Sr3ScCrO6 in R-3c | r2SCAN meta-GGA | V/N: 13.4 Å³/atom
Zr3RhN in Cmcm | r2SCAN meta-GGA | total magnetic moment per atom: 0.00 μB per atom
Hg₈Zn₃FeSe₁₂ in P1 | r2SCAN+rVV10 | ρ_calc: 7.30 g cm⁻³ | energy above the lowest-energy combination of other phases: 33 meV/atom | E_coh: 2.39 eV per atom
Li₃Ni₄Sn₂(0001) slab in P3̄m1 | r2SCAN meta-GGA | E_surf: 0.65 J/m²
ZrPt₅Si in P4/mmm | r2SCAN meta-GGA | bulk modulus B: 236 GPa
GaAl₃Sb₄(331) slab in P4̄3m | r2SCAN+rVV10 (remark: may be polar) | E_surf: 0.90 J/m²
K₃AuTe in Pnma | r2SCAN meta-GGA | ΔE_f: -0.81 eV per atom
RbY₂AgS₄ in Cmcm | r2SCAN+rVV10, without spin-orbit coupling, over all directions | conduction-band effective mass: 0.83 m_0